gas-phase reaction Te(NiPr2)2 → Te(NiPr2) + NiPr2; a collision-limit estimate on ωB97M(2)//PBE0-D3(BJ) (remark: not checked against measurements); upper-bound log10 k(p→∞) at 200 °C, with k in s⁻¹: 2.0; upper-bound log10 k(p→∞) at 300 °C, with k in s⁻¹: 5.3; upper-bound log10 k(p→∞) at 400 °C, with k in s⁻¹: 7.6
gas-phase reaction AlCl2(OSiMe3) → AlCl2 + OSiMe3; a collision-limit estimate on ωB97M(2)//PBE0-D3(BJ) (remark: not checked against measurements); upper-bound log10 k(p→∞) at 200 °C, with k in s⁻¹: -42.1; upper-bound log10 k(p→∞) at 300 °C, with k in s⁻¹: -31.3; upper-bound log10 k(p→∞) at 400 °C, with k in s⁻¹: -23.8
gas-phase reaction PtCp2 → PtCp + Cp; a collision-limit estimate on ωB97M(2)//PBE0-D3(BJ) (remark: not checked against measurements); upper-bound log10 k(p→∞) at 200 °C, with k in s⁻¹: -19.8; upper-bound log10 k(p→∞) at 300 °C, with k in s⁻¹: -12.7; upper-bound log10 k(p→∞) at 400 °C, with k in s⁻¹: -7.7
gas-phase reaction AlMe2Cl(py) → AlMe2Cl + pyridine, py: pyridine; a collision-limit estimate on ωB97M(2)//PBE0-D3(BJ) (remark: not checked against measurements); upper-bound log10 k(p→∞) at 200 °C, with k in s⁻¹: 4.8; upper-bound log10 k(p→∞) at 300 °C, with k in s⁻¹: 7.2; upper-bound log10 k(p→∞) at 400 °C, with k in s⁻¹: 8.8
the gas-phase reaction Rh(iPr-amd)(cod) → Rh(iPr-amd) + cod, cod: 1,5-cyclooctadiene, iPr-amd: N,N'-diisopropylacetamidinato; a collision-limit estimate on ωB97M-V//PBE0-D3(BJ) (remark: not checked against measurements; the functionals disagree widely; a ground state's spin is unsure); upper-bound log10 k(p→∞) at 200 °C, with k in s⁻¹: -16.0; upper-bound log10 k(p→∞) at 300 °C, with k in s⁻¹: -9.5; upper-bound log10 k(p→∞) at 400 °C, with k in s⁻¹: -5.0
gas-phase reaction MoCl(NH2)4 → MoCl(NH2)3 + NH2; a collision-limit estimate on r2SCAN-D4//PBE0-D3(BJ) (remark: not checked against measurements; a ground state's spin is unsure); upper-bound log10 k(p→∞) at 200 °C, with k in s⁻¹: -10.6; upper-bound log10 k(p→∞) at 300 °C, with k in s⁻¹: -5.5; upper-bound log10 k(p→∞) at 400 °C, with k in s⁻¹: -1.9
the gas-phase reaction GaEt3(NHMe2) → GaEt3 + HNMe2; a collision-limit estimate on PBE0-D3(BJ) (remark: not checked against measurements); upper-bound log10 k(p→∞) at 200 °C, with k in s⁻¹: 9.8; upper-bound log10 k(p→∞) at 300 °C, with k in s⁻¹: 11.3; upper-bound log10 k(p→∞) at 400 °C, with k in s⁻¹: 12.3
gas-phase reaction MoCl5(PMe3) → MoCl5 + PMe3; a collision-limit estimate on ωB97M(2)//PBE0-D3(BJ) (remark: not checked against measurements); upper-bound log10 k(p→∞) at 200 °C, with k in s⁻¹: 2.3; upper-bound log10 k(p→∞) at 300 °C, with k in s⁻¹: 5.1; upper-bound log10 k(p→∞) at 400 °C, with k in s⁻¹: 7.0
gas-phase reaction Mo(CF3)F5 → MoF5 + CF3; a collision-limit estimate on r2SCAN-D4//PBE0-D3(BJ) (remark: not checked against measurements); upper-bound log10 k(p→∞) at 200 °C, with k in s⁻¹: 7.5; upper-bound log10 k(p→∞) at 300 °C, with k in s⁻¹: 9.7; upper-bound log10 k(p→∞) at 400 °C, with k in s⁻¹: 11.2
gas-phase reaction W(NtBu)2Cl2 → W(NtBu)2Cl + Cl; a collision-limit estimate on CCSD(T)//PBE0-D3(BJ) (remark: not checked against measurements); upper-bound log10 k(p→∞) at 200 °C, with k in s⁻¹: -30.1; upper-bound log10 k(p→∞) at 300 °C, with k in s⁻¹: -21.7; upper-bound log10 k(p→∞) at 400 °C, with k in s⁻¹: -15.9
the gas-phase reaction AlMe2(OEt) → AlMe(OEt) + Me; a collision-limit estimate on ωB97M-V//PBE0-D3(BJ) (remark: not checked against measurements); upper-bound log10 k(p→∞) at 200 °C, with k in s⁻¹: -21.3; upper-bound log10 k(p→∞) at 300 °C, with k in s⁻¹: -14.5; upper-bound log10 k(p→∞) at 400 °C, with k in s⁻¹: -9.7
gas-phase reaction Zn(iPr)2 → Zn(iPr) + iPr; a collision-limit estimate on r2SCAN-D4//PBE0-D3(BJ) (remark: not checked against measurements); upper-bound log10 k(p→∞) at 200 °C, with k in s⁻¹: -4.5; upper-bound log10 k(p→∞) at 300 °C, with k in s⁻¹: -0.2; upper-bound log10 k(p→∞) at 400 °C, with k in s⁻¹: 2.8
the gas-phase reaction MgCp2(OH2) → MgCp2 + H2O; a collision-limit estimate on CCSD(T)//PBE0-D3(BJ) (remark: not checked against measurements; at the collision or kT/h limit); upper-bound log10 k(p→∞) at 200 °C, with k in s⁻¹: 13.0
gas-phase reaction [Ge(OiPr)2]2 → 2 Ge(OiPr)2; a collision-limit estimate on ωB97M-V//PBE0-D3(BJ) (remark: not checked against measurements); upper-bound log10 k(p→∞) at 200 °C, with k in s⁻¹: 9.2; upper-bound log10 k(p→∞) at 300 °C, with k in s⁻¹: 11.2; upper-bound log10 k(p→∞) at 400 °C, with k in s⁻¹: 12.7
gas-phase reaction AsH2(SH) → AsH2 + SH; a collision-limit estimate on ωB97M(2)//PBE0-D3(BJ) (remark: not checked against measurements); upper-bound log10 k(p→∞) at 200 °C, with k in s⁻¹: -11.0; upper-bound log10 k(p→∞) at 300 °C, with k in s⁻¹: -6.1; upper-bound log10 k(p→∞) at 400 °C, with k in s⁻¹: -2.7
the gas-phase reaction GaH2(SiH3) → GaH2 + SiH3; a collision-limit estimate on ωB97M-V//PBE0-D3(BJ) (remark: not checked against measurements); upper-bound log10 k(p→∞) at 200 °C, with k in s⁻¹: -14.9; upper-bound log10 k(p→∞) at 300 °C, with k in s⁻¹: -9.3; upper-bound log10 k(p→∞) at 400 °C, with k in s⁻¹: -5.5
gas-phase reaction GeH2Br2 → GeH2Br + Br; a collision-limit estimate on r2SCAN-D4//PBE0-D3(BJ) (remark: not checked against measurements); upper-bound log10 k(p→∞) at 200 °C, with k in s⁻¹: -19.3; upper-bound log10 k(p→∞) at 300 °C, with k in s⁻¹: -13.0; upper-bound log10 k(p→∞) at 400 °C, with k in s⁻¹: -8.5
gas-phase reaction Ni(PF3)2 → Ni(PF3) + PF3; a collision-limit estimate on CCSD(T)//PBE0-D3(BJ) (remark: not checked against measurements); upper-bound log10 k(p→∞) at 200 °C, with k in s⁻¹: 0.8; upper-bound log10 k(p→∞) at 300 °C, with k in s⁻¹: 3.8; upper-bound log10 k(p→∞) at 400 °C, with k in s⁻¹: 5.8
the gas-phase reaction Rh(MeCp)(chd) → Rh(MeCp) + chd, chd: 1,3-cyclohexadiene; a collision-limit estimate on CCSD(T)//PBE0-D3(BJ) (remark: not checked against measurements); upper-bound log10 k(p→∞) at 200 °C, with k in s⁻¹: -19.2; upper-bound log10 k(p→∞) at 300 °C, with k in s⁻¹: -12.2; upper-bound log10 k(p→∞) at 400 °C, with k in s⁻¹: -7.3
gas-phase reaction SiMe3(OH) → SiMe2(OH) + Me; a collision-limit estimate on PBE0-D3(BJ) (remark: not checked against measurements); upper-bound log10 k(p→∞) at 200 °C, with k in s⁻¹: -22.7; upper-bound log10 k(p→∞) at 300 °C, with k in s⁻¹: -15.5; upper-bound log10 k(p→∞) at 400 °C, with k in s⁻¹: -10.4
the gas-phase reaction InCpMe2 → InCpMe + Me; a collision-limit estimate on PBE0-D3(BJ) (remark: not checked against measurements); upper-bound log10 k(p→∞) at 200 °C, with k in s⁻¹: -7.7; upper-bound log10 k(p→∞) at 300 °C, with k in s⁻¹: -3.0; upper-bound log10 k(p→∞) at 400 °C, with k in s⁻¹: 0.2
gas-phase reaction BCl3(PMe3) → BCl3 + PMe3; a collision-limit estimate on CCSD(T)//PBE0-D3(BJ) (remark: not checked against measurements); upper-bound log10 k(p→∞) at 200 °C, with k in s⁻¹: 5.3; upper-bound log10 k(p→∞) at 300 °C, with k in s⁻¹: 7.6; upper-bound log10 k(p→∞) at 400 °C, with k in s⁻¹: 9.1
gas-phase reaction MnCp(CO)2(PEt3) → MnCp(CO)2 + PEt3; a collision-limit estimate on ωB97M(2)//PBE0-D3(BJ) (remark: not checked against measurements; far from the other functionals; a ground state's spin is unsure); upper-bound log10 k(p→∞) at 200 °C, with k in s⁻¹: -15.1; upper-bound log10 k(p→∞) at 300 °C, with k in s⁻¹: -8.7; upper-bound log10 k(p→∞) at 400 °C, with k in s⁻¹: -4.2
gas-phase reaction Zn(EtCp)2 → Zn(EtCp) + EtCp; a collision-limit estimate on PBE0-D3(BJ) (remark: not checked against measurements); upper-bound log10 k(p→∞) at 200 °C, with k in s⁻¹: -5.8; upper-bound log10 k(p→∞) at 300 °C, with k in s⁻¹: -1.2; upper-bound log10 k(p→∞) at 400 °C, with k in s⁻¹: 2.1
gas-phase reaction SnI3 → SnI2 + I; a collision-limit estimate on ωB97M(2)//PBE0-D3(BJ) (remark: not checked against measurements); upper-bound log10 k(p→∞) at 200 °C, with k in s⁻¹: 5.4; upper-bound log10 k(p→∞) at 300 °C, with k in s⁻¹: 7.3; upper-bound log10 k(p→∞) at 400 °C, with k in s⁻¹: 8.7
gas-phase reaction AlMe3(NMe3) → AlMe3 + NMe3; a collision-limit estimate on ωB97M(2)//PBE0-D3(BJ) (remark: not checked against measurements); upper-bound log10 k(p→∞) at 200 °C, with k in s⁻¹: 6.1; upper-bound log10 k(p→∞) at 300 °C, with k in s⁻¹: 8.3; upper-bound log10 k(p→∞) at 400 °C, with k in s⁻¹: 9.7
gas-phase reaction CaCl2 → CaCl + Cl; a collision-limit estimate on ωB97M(2)//PBE0-D3(BJ) (remark: not checked against measurements); upper-bound log10 k(p→∞) at 200 °C, with k in s⁻¹: -35.5; upper-bound log10 k(p→∞) at 300 °C, with k in s⁻¹: -26.5; upper-bound log10 k(p→∞) at 400 °C, with k in s⁻¹: -20.1
gas-phase reaction Zr(NH2)2(NMe2)2 → Zr(NH2)2(NMe2) + NMe2; a collision-limit estimate on r2SCAN-D4//PBE0-D3(BJ) (remark: not checked against measurements); upper-bound log10 k(p→∞) at 200 °C, with k in s⁻¹: -17.8; upper-bound log10 k(p→∞) at 300 °C, with k in s⁻¹: -11.3; upper-bound log10 k(p→∞) at 400 °C, with k in s⁻¹: -6.8
gas-phase reaction In(OH)3 → In(OH)2 + OH; a collision-limit estimate on ωB97M(2)//PBE0-D3(BJ) (remark: not checked against measurements); upper-bound log10 k(p→∞) at 200 °C, with k in s⁻¹: -20.6; upper-bound log10 k(p→∞) at 300 °C, with k in s⁻¹: -13.9; upper-bound log10 k(p→∞) at 400 °C, with k in s⁻¹: -9.2
gas-phase reaction Si(OMe)3(OSiH3) → Si(OMe)3 + OSiH3; a collision-limit estimate on ωB97M-V//PBE0-D3(BJ) (remark: not checked against measurements); upper-bound log10 k(p→∞) at 200 °C, with k in s⁻¹: -46.9; upper-bound log10 k(p→∞) at 300 °C, with k in s⁻¹: -35.3; upper-bound log10 k(p→∞) at 400 °C, with k in s⁻¹: -27.2
gas-phase reaction Cr(mmp)3 → Cr(mmp)2 + mmp, mmp: 1-methoxy-2-methyl-2-propoxo; a collision-limit estimate on PBE0-D3(BJ) (remark: not checked against measurements); upper-bound log10 k(p→∞) at 200 °C, with k in s⁻¹: -10.2; upper-bound log10 k(p→∞) at 300 °C, with k in s⁻¹: -4.6; upper-bound log10 k(p→∞) at 400 °C, with k in s⁻¹: -0.6
gas-phase reaction SnH3(OEt) → SnH2(OEt) + H; a collision-limit estimate on ωB97M-V//PBE0-D3(BJ) (remark: not checked against measurements); upper-bound log10 k(p→∞) at 200 °C, with k in s⁻¹: -17.2; upper-bound log10 k(p→∞) at 300 °C, with k in s⁻¹: -11.2; upper-bound log10 k(p→∞) at 400 °C, with k in s⁻¹: -7.0